DFT results

Within PBEsol, the band of the bend of NH bonded to two Si (the highest in wavenumber of 3 such; one mode per cell) at the reacting site after the step N-H* + Si(nPr)Cl3 → N-Si(nPr)Cl2* + HCl on β-Si$_{3}$N$_{4}$(0001) functionalized with NH$_{2}$ at 6.0/nm² and NH at 6.0/nm² (1.5 nm² supercell) (remark: not checked against measurements; the product may have lower forms; rough, from few k-points) is found to have a per-cell infrared absorption intensity summed over x and y in the surface plane of 28 km/mol.
The band of the antisymmetric Mo-Cl stretch of Cl bonded to Mo (one mode per cell) at the reacting site after the step O-MoCl4* + AlEt3 → O-MoEtCl3* + AlEt2Cl (earlier: MoCl5 binds at O-H and loses Cl as HCl) on (101) surface of α-cristobalite SiO$_{2}$ with 4.9 Q³ silanols/nm² (1.6 nm² supercell) was studied in r2SCAN+rVV10 (remark: not checked against measurements; the product may have lower forms; less sure, as it couples to atoms that were held), where its integrated IR absorption intensity per cell, polarised along the surface normal equals 7.0 km/mol.
The band of the bend of CH bonded to C and Si (the lower in wavenumber of 2 such; one mode per cell) at the reacting site after the step C2H2(g) → C2H2* (at the two atoms of one dimer (bare Si and bare Si)) on otherwise H-covered Si(001)-2×1 (2.4 nm² cell) was studied in PBEsol (remark: not checked against measurements; the product may have lower forms; rough, from few k-points), where its per-cell infrared absorption intensity summed over x and y in the surface plane equals 540 km/mol.